F occupying the oxygen site in amorphous 1:4:1 In-Ga-Zn oxide, at an O site originally bonded to Zn at 1.96 Å, Zn at 1.98 Å, Ga at 2.02 Å, In at 2.17 Å by HISS (remark: a learned potential made the glass; not checked against measurements; one site in one model) → Fermi level, counted upwards from the conduction band minimum, at which the ion takes two electrons and parts into a neutral O vacancy and a distant ion (charge +1) 0.01 eV
fluorine incorporated in place of oxygen in an amorphous Ga-Zn-O network (Ga-to-Zn ratio of 2 to 1), mean over sites by HSE06 (relaxed in HSE06) (remark: a learned potential made the glass; not checked against measurements) → Fermi level, counted upwards from the conduction band minimum, at which the ion takes two electrons and parts into a neutral O vacancy and a distant ion (charge +1) 0.10 eV
chlorine incorporated in place of oxygen in an amorphous Ga-Zn-O network (Ga-to-Zn ratio of 5 to 1), mean over sites by DD-PBE0 (remark: a learned potential made the glass; not checked against measurements) → Fermi level, counted upwards from the conduction band minimum, at which the ion takes two electrons and parts into a neutral O vacancy and a distant ion (charge +1) -0.93 eV
F occupying the oxygen site in amorphous 10:1:1 In-Ga-Zn oxide, at an O site originally bonded to In at 2.11 Å, In at 2.18 Å, In at 2.20 Å, In at 2.44 Å by hybrid DFT (HSE06) (remark: a learned potential made the glass; not checked against measurements; one site in one model) → Fermi level, counted upwards from the conduction band minimum, at which the ion takes two electrons and parts into a neutral O vacancy and a distant ion (charge +1) 1.07 eV
F_O defect in amorphous InGaZnO4 with a low mass density of 5.53 g cm⁻³, at an O site originally bonded to Ga at 1.90 Å, In at 2.25 Å, In at 2.25 Å, In at 2.32 Å by DD-PBE0 (remark: a learned potential made the glass; not checked against measurements; one site in one model) → Fermi level, counted upwards from the conduction band minimum, at which the ion takes two electrons and parts into a neutral O vacancy and a distant ion (charge +1) -0.82 eV
one Cl atom replacing one O atom in a-Ga2O3, at an O site originally bonded to Ga at 1.79 Å, Ga at 1.86 Å, Ga at 1.98 Å by DFT (r2SCAN) (remark: a learned potential made the glass; not checked against measurements; one site in one model) → Fermi level, counted upwards from the conduction band minimum, at which the ion takes two electrons and parts into a neutral O vacancy and a distant ion (charge +1) -0.25 eV
F occupying the oxygen site in amorphous 5:1:6 In-Ga-Zn oxide, at an O site originally bonded to Zn at 1.91 Å, Zn at 1.93 Å, Zn at 1.94 Å, Zn at 1.98 Å by HISS (remark: a learned potential made the glass; not checked against measurements; one site in one model) → Fermi level, counted upwards from the conduction band minimum, at which the ion takes two electrons and parts into a neutral O vacancy and a distant ion (charge +1) 0.12 eV
fluorine incorporated in place of oxygen in an amorphous In-Ga-O network (In-to-Ga ratio of 3 to 1), at an O site originally bonded to Ga at 1.81 Å, Ga at 1.99 Å, In at 2.10 Å by hybrid DFT (HSE06) (remark: a learned potential made the glass; not checked against measurements; one site in one model) → Fermi level, counted upwards from the conduction band minimum, at which the ion takes two electrons and parts into a neutral O vacancy and a distant ion (charge +1) 0.80 eV
F occupying the oxygen site in amorphous 1:1:2 In-Ga-Zn oxide, at an O site originally bonded to Ga at 1.90 Å, Zn at 2.08 Å, In at 2.09 Å, Zn at 2.25 Å by DD-PBE0 (remark: a learned potential made the glass; not checked against measurements; one site in one model; includes a lasting rearrangement of the glass) → Fermi level, counted upwards from the conduction band minimum, at which the ion takes two electrons and parts into a neutral O vacancy and a distant ion (charge +1) -0.54 eV
chlorine incorporated in place of oxygen in an amorphous Ga-Zn-O network (Ga-to-Zn ratio of 1 to 2), at an O site originally bonded to Ga at 1.86 Å, Ga at 1.88 Å, Zn at 1.96 Å by DD-PBE0 (remark: a learned potential made the glass; not checked against measurements; one site in one model; includes a lasting rearrangement of the glass) → Fermi level, counted upwards from the conduction band minimum, at which the ion takes two electrons and parts into a neutral O vacancy and a distant ion (charge +1) -0.49 eV
F occupying the oxygen site in amorphous 1:3:2 In-Ga-Zn oxide, at an O site originally bonded to Ga at 1.82 Å, Ga at 1.83 Å, Zn at 1.99 Å by HSE06 (relaxed in HSE06) (remark: a learned potential made the glass; not checked against measurements; one site in one model) → Fermi level, counted upwards from the conduction band minimum, at which the ion takes two electrons and parts into a neutral O vacancy and a distant ion (charge +1) -0.09 eV